Simulation summary

We ran r2SCAN on HSE06 geometries on a substitutional scandium impurity at the gallium site neighboring a native nitrogen interstitial in wurtzite GaN (charge +2, spin 1/2, about Cs symmetry, nucleus: Ga with 4 N at 1.94 to 1.96 Å, 3.57 Å from the atom with the most spin) (remark: the isotropic part lacks core polarization; in a test radical the isotropic part was over 25% off the all-electron value) and found that its isotropic ⁶⁹Ga hyperfine coupling a is -6.53 MHz and its axial ⁶⁹Ga hyperfine coupling b (A∥ = a + 2b) is -0.33 MHz.